At the r2SCAN+rVV10 level, polar o-HfO2 co-doped on the cation sublattice with La (3.12%) and V (3.12%) (stress-free, one quasi-random Hf30LaVO64 cell, single domain, axis 1 the long one and 3 along the polarization as counted from fluorite) (remark: not checked against measurements) shows an elastic constant C11 of 314 GPa, an elastic constant C22 of 387 GPa, an elastic constant C33 of 377 GPa, an elastic constant C23 of 126 GPa, an elastic constant C13 of 90 GPa and an elastic constant C12 of 120 GPa. According to r2SCAN+rVV10, wurtzite AlN with Fe on 8.33% of the cation sites (stress-free, one quasi-random Al44Fe4N48 cell, single domain) (remark: not checked against measurements) has an elastic constant C11 of 392 GPa, an elastic constant C12 of 142 GPa, an elastic constant C13 of 113 GPa, an elastic constant C33 of 370 GPa and an elastic constant C44 of 115 GPa. At the PBEsol level, HfO2 (polar orthorhombic Pca2₁) doped with Ba on 6.25% of the cation sublattice and charge-balanced by vacancies on 3.12% of O sites ((111) film at -2% biaxial strain, one quasi-random Hf30Ba2O62 cell, single domain, axis 1 the long one and 3 along the polarization as counted from fluorite) (remark: not checked against measurements) shows an elastic constant C11 of 369 GPa, an elastic constant C22 of 304 GPa, an elastic constant C33 of 305 GPa, an elastic constant C23 of 83 GPa, an elastic constant C13 of 103 GPa and an elastic constant C12 of 132 GPa. According to r²SCAN, wurtzite GaN with Ca on 16.7% of the cation sites and Si on 16.7% of the cation sites ((0001) film at 0% biaxial strain, one quasi-random Ga32Ca8Si8N48 cell, single domain) (remark: not checked against measurements) has an elastic constant C11 of 279 GPa, an elastic constant C12 of 120 GPa, an elastic constant C13 of 96 GPa, an elastic constant C33 of 282 GPa and an elastic constant C44 of 77 GPa. According to PBEsol, Cd-doped wurtzite ZnS with Cd on 41.7% of cation sites (stress-free, one quasi-random Zn28Cd20S48 cell, single domain) (remark: not checked against measurements) has an elastic constant C11 of 105 GPa, an elastic constant C12 of 55 GPa, an elastic constant C13 of 46 GPa, an elastic constant C33 of 122 GPa and an elastic constant C44 of 22 GPa. At the r2SCAN+rVV10 level, polar orthorhombic (Pca21) ZrO2 with Y on 6.25% of the cation sites and H on 3.12% of the anion sites (stress-free, one quasi-random Zr30Y2O62H2 cell, single domain, axis 1 the long one and 3 along the polarization as counted from fluorite) (remark: not checked against measurements) shows an elastic constant C11 of 361 GPa, an elastic constant C22 of 376 GPa, an elastic constant C33 of 367 GPa, an elastic constant C23 of 125 GPa, an elastic constant C13 of 109 GPa and an elastic constant C12 of 143 GPa. At the PBEsol level, HfO2 (polar orthorhombic Pca2₁) doped with La on 6.25% of the cation sublattice and charge-balanced by vacancies on 1.56% of O sites ((111) film at +3% biaxial strain, one quasi-random Hf30La2O63 cell, single domain, axis 1 the long one and 3 along the polarization as counted from fluorite) (remark: not checked against measurements) shows an elastic constant C11 of 167 GPa, an elastic constant C22 of 309 GPa, an elastic constant C33 of 318 GPa, an elastic constant C23 of 81 GPa, an elastic constant C13 of 27 GPa and an elastic constant C12 of 41 GPa. According to LDA, wurtzite GaN co-doped with Mg (16.7% of cation sites) and Ti (16.7% of cation sites) ((0001) film at +2% biaxial strain, one quasi-random Ga32Mg8Ti8N48 cell, single domain) (remark: not checked against measurements) has an elastic constant C11 of 280 GPa, an elastic constant C12 of 115 GPa, an elastic constant C13 of 108 GPa, an elastic constant C33 of 243 GPa and an elastic constant C44 of 84 GPa.